First-principles data

Formula; Functional; Remark; Result
single CH4 molecule on freestanding graphene with a pore formed by removing one six-carbon ring and capping each of the 6 edge atoms with one H; rev-vdW-DF2 on r²SCAN+rVV10 geometries; "r2SCAN+rVV10 missed its lab check on the few such cases measured; partly strain, at r2SCAN+rVV10's lattice constant"; "energy at the top of the permeation barrier, measured from the gas-phase level 2.70 eV; diffusion barrier through the sheet, starting from the physisorption site 2.85 eV"
one HF molecule on free-standing monolayer h-BN with a divacancy; r²SCAN+rVV10; "r2SCAN+rVV10 missed its lab check on the few such cases measured; bonds of the sheet break open; one such state, which may not be the lowest"; energy relative to the free gas (dissociated and chemisorbed) -5.67 eV
one O2 molecule on free-standing monolayer 1H-WSe2 with two Se vacancies, one in each face and as close as they can be; HSE06-D3(BJ) on r²SCAN+rVV10 geometries; "r2SCAN+rVV10 missed its lab check on the few such cases measured; one such state, which may not be the lowest"; energy relative to the free gas (dissociated and chemisorbed) -8.71 eV
one He atom on free-standing pristine monolayer InSe; RPBE-D3(0) on r²SCAN+rVV10 geometries; "r2SCAN+rVV10 missed its lab check on the few such cases measured; partly strain, at r2SCAN+rVV10's lattice constant"; "energy at the top of the permeation barrier, measured from the gas-phase level 1.44 eV; diffusion barrier through the sheet, starting from the physisorption site 1.45 eV; overall permeation barrier measured from the well inside the opening 0.84 eV"
one CO molecule on free-standing pristine hexagonal bilayer SiO2; r²SCAN+rVV10; r2SCAN+rVV10 missed its lab check on the few such cases measured; "energy at the top of the permeation barrier, measured from the gas-phase level 0.64 eV; energy of physisorption (negative if energetically favourable) -0.124 eV; energy in the potential well inside the pore with respect to the isolated gas species -0.056 eV; diffusion barrier through the sheet, starting from the physisorption site 0.76 eV; overall permeation barrier measured from the well inside the opening 0.69 eV"
one helium atom on suspended graphene containing a single carbon vacancy; HSE06-D3(BJ) on r²SCAN+rVV10 geometries; "r2SCAN+rVV10 missed its lab check on the few such cases measured; partly strain, at r2SCAN+rVV10's lattice constant"; energy at the top of the permeation barrier, measured from the gas-phase level 3.43 eV
one Kr atom on free-standing graphene with a six-atom hole (one ring) whose 6 rim atoms each carry one H; rev-vdW-DF2 on r²SCAN+rVV10 geometries; "r2SCAN+rVV10 missed its lab check on the few such cases measured; partly strain, at r2SCAN+rVV10's lattice constant"; "energy at the top of the permeation barrier, measured from the gas-phase level 2.78 eV; diffusion barrier through the sheet, starting from the physisorption site 2.93 eV"
one Kr atom on free-standing monolayer h-BN with a four-atom hole (one N and its three neighbours) whose 6 rim atoms are replaced by O; HSE06-D3(BJ) on r²SCAN+rVV10 geometries; "r2SCAN+rVV10 missed its lab check on the few such cases measured; partly strain, at r2SCAN+rVV10's lattice constant"; "energy at the top of the permeation barrier, measured from the gas-phase level 2.09 eV; diffusion barrier through the sheet, starting from the physisorption site 2.24 eV"
one Ar atom on free-standing monolayer h-BN with a triangular nine-atom hole (six B and three N) whose 9 rim atoms each carry one H; HSE06-D3(BJ) on r²SCAN+rVV10 geometries; "r2SCAN+rVV10 missed its lab check on the few such cases measured; partly strain, at r2SCAN+rVV10's lattice constant"; "energy at the top of the permeation barrier, measured from the gas-phase level 0.114 eV; diffusion barrier through the sheet, starting from the physisorption site 0.239 eV"
one Ar atom on free-standing monolayer 1H-MoS2 with one Mo vacancy; r²SCAN+rVV10; r2SCAN+rVV10 missed its lab check on the few such cases measured; "energy at the top of the permeation barrier, measured from the gas-phase level 4.20 eV; energy of physisorption (negative if energetically favourable) -0.092 eV"